DFT results

- C5H11Cl3GaN in P-1: r2SCAN+rVV10 gap slope with pressure 28.7 meV/GPa, computed gap slope with log volume -0.28 eV, computed least direct gap slope with log volume -0.68 eV, hydrostatic bulk modulus 9.9 GPa
- orthorhombic Ba4P in Fdd2: r2SCAN+rVV10 shear modulus 6.8 GPa, Young's modulus 17.3 GPa, Poisson ratio 0.28, density 3.59 g/cm³, hydrostatic bulk modulus 13.1 GPa, universal anisotropy index 0.62
- Sr3CaO4 in Cmmm: DFT (r2SCAN) electrons per atom (filled shells, O 2p) 5.4, band centre from the valence band top (filled shells, O 2p) -0.86 eV
- triclinic RbAsIF3 in P-1: hybrid DFT (HSE06) computed least direct gap 4.41 eV, computed band gap with spin-orbit coupling 4.28 eV, computed least direct gap with spin-orbit coupling 4.28 eV